HfO2 in Pca21, Y on Hf's site next to Zr on Hf's site, charge +1, spin 1, about C1 symmetry, nucleus: Hf with 7 O at 2.05 to 2.21 Å, 4.2 Å from the atom with the most spin / DD-PBE0 on HSE06 geometries (remark: the electron may be partly the host's own) / local spin population from Voronoi analysis -0.018 electrons